[SCAN] HfSi2 [P6/mmm] (remark: doubtful: it includes the strain energy of another functional's geometry): ΔE (vs. Cmcm phase) = 455.2 meV atom⁻¹
[GFN1-xTB (tight binding)] MgTi₂O₅ [Cmc2₁]: ΔE (vs. Cmcm phase) = 8.10 meV atom⁻¹
[DFT-PBE] rock-salt SnTe [Fm-3m] (remark: doubtful: it includes the strain energy of another functional's geometry): ΔE (vs. Cmcm phase) = -39.98 meV atom⁻¹
[LDA (VWN)] GeS [P6₃mc] (remark: doubtful: it includes the strain energy of another functional's geometry): ΔE (vs. Cmcm phase) = 179.6 meV atom⁻¹
[GFN1-xTB (tight binding)] B2 PbSe: ΔE (vs. Cmcm phase) = 238.2 meV atom⁻¹
[LDA (VWN)] CsCl-type TlI [Pm-3m] (remark: doubtful: it includes the strain energy of another functional's geometry): ΔE (vs. Cmcm phase) = 20.49 meV atom⁻¹
[DFT-r2SCAN] CuSe [P4/nmm] (remark: doubtful: it includes the strain energy of another functional's geometry): ΔE (vs. Cmcm phase) = 76.82 meV atom⁻¹
[DFT-r2SCAN] α-NaOH [Cmcm], started as P21/m: ΔE (vs. Cmcm phase) = 0.00 meV atom⁻¹
[DFT-PBEsol] B1 PbS (remark: doubtful: it includes the strain energy of another functional's geometry): ΔE (vs. Cmcm phase) = -33.61 meV atom⁻¹